Within r²SCAN, Sc2Si9B36C (Cm) is found to have a Sc-site Vzz of 1.50 ×10²¹ V/m², a quadrupole asymmetry parameter for scandium of 0.03, a Sc quadrupolar coupling magnitude of 7.96 MHz, a highest nuclear quadrupole resonance frequency of scandium of 1.70 MHz, a C-site Vzz of -0.87 ×10²¹ V/m² and a quadrupole asymmetry parameter for carbon of 0.01.

ZnCaGe₂O₆ (C2/c, #15) was studied in r²SCAN, where its dNN(Ge–O) equals 1.73 Å, its dNN(Zn–O) equals 1.90 Å and its dNN(Ca–O) equals 2.31 Å.

Within r²SCAN, Au2Zn2Al (Cmc21) is found to have an Al-site Vzz of 1.61 ×10²¹ V/m², a quadrupole asymmetry parameter for aluminum of 0.49, an Al quadrupolar coupling magnitude of 5.71 MHz and a highest nuclear quadrupole resonance frequency of aluminum of 1.64 MHz.

Within r²SCAN, Pt₄RuSc₅ (P4/mmm, #123) is found to have a colour parameter L* of 76, a CIELAB a* of 7, a CIELAB b* of 23 and a CIELAB chroma C* of 24.